ScGe in Cmcm by r²SCAN (remark: without LO-TO splitting) → highest phonon wavenumber at q = 0 (without LO–TO splitting) 268 1/cm
HgGa4As4Se in R3m by HSE06 + SOC → intrinsic Seebeck coefficient at 600 K with DOS scattering -756 μV/K, intrinsic Seebeck coefficient at 900 K with DOS scattering -497 μV/K
GaP in P42/mnm by r²SCAN → Ga-projected mean phonon frequency 177 1/cm, P-projected mean phonon frequency 312 1/cm
GaHg2CuSe4 in I-42m by r2SCAN + SOC (remark: The undoped crystal's own electrons and holes change the coefficient by 10 μV/K or more up to 10¹⁹ per cm³ at 300 K, up to 10²⁰ at 600 K and up to 10²⁰ at 900 K, and the second set's often at heavier doping and lower temperature too. Those values, of which some even have their sign reversed, hang on the gap, and on giving electrons and holes the same relaxation time. r2SCAN can close a real gap) → relaxation-time-normalized electrical conductivity of the undoped crystal at 300 K 0.67 ×10¹⁸ per Ω m s, relaxation-time-normalized electrical conductivity of the undoped crystal at 600 K 1.9 ×10¹⁸ per Ω m s, relaxation-time-normalized electrical conductivity of the undoped crystal at 900 K 3.5 ×10¹⁸ per Ω m s
GaSeS in P1 by r2SCAN and r2SCAN+rVV10 → highest LO frequency of the IR-active modes 421 1/cm
Ni2CaSi in P6_3/mmc by r²SCAN → linear strain along a (%) per 1% increase in volume 0.22, percent c-axis strain at 1% volumetric strain 0.56
Ga4Ca3O9 in Cmm2, at 600 K by r²SCAN → κL ∥ a (within one 100 nm grain) 1.4 W/(m·K), intragrain lattice thermal conductivity along b for a grain size of 100 nm 1.4 W/(m·K), grain-interior phonon thermal conductivity parallel to c at 100 nm grain size 1.4 W/(m·K)
Sb8Se3S9 in P-1 by r2SCAN + SOC (remark: The undoped crystal's own electrons and holes change the coefficient by 10 μV/K or more up to 10¹⁸ per cm³ at 900 K, and the second set's often at heavier doping and lower temperature too. Those values hang on the gap, and on giving electrons and holes the same relaxation time. r2SCAN usually makes a gap too narrow. In the DFT code and without spin-orbit coupling, HSE06 gives these bands a gap of 1.68 eV) → intrinsic Seebeck coefficient at 600 K with DOS scattering -899 μV/K, intrinsic Seebeck coefficient at 900 K with DOS scattering -665 μV/K
ScYO3 in Pnma by r²SCAN → frequency of the most intense IR-active phonon 388 1/cm, intensity of the strongest IR band 629 km/mol, summed IR intensity ΣI_IR 5291 km/mol, highest LO frequency of the IR-active modes 705 1/cm
SnGa4S7 in Pc by r²SCAN → vibrational Helmholtz free energy at 50 K 40 meV/atom, vibrational Helmholtz free energy at 100 K 36 meV/atom, vibrational Helmholtz free energy at 200 K 19 meV/atom, vibrational Helmholtz free energy at 298 K -8 meV/atom, vibrational Helmholtz free energy at 600 K -131 meV/atom, vibrational Helmholtz free energy at 1000 K -352 meV/atom
Ag2MgSiSe4 in I-42m, at 300 K by r2SCAN+rVV10 → lattice thermal conductivity along the a axis 0.76 W/(m·K), phonon thermal conductivity along b 0.76 W/(m·K), lattice thermal conductivity along the c axis 0.47 W/(m·K)
Ag3NSeO3 in R3c by r²SCAN → vibrational Helmholtz free energy at 50 K 53 meV/atom, vibrational Helmholtz free energy at 100 K 48 meV/atom, vibrational Helmholtz free energy at 200 K 28 meV/atom, vibrational Helmholtz free energy at 298 K 0.0 meV/atom, vibrational Helmholtz free energy at 600 K -124 meV/atom, vibrational Helmholtz free energy at 1000 K -345 meV/atom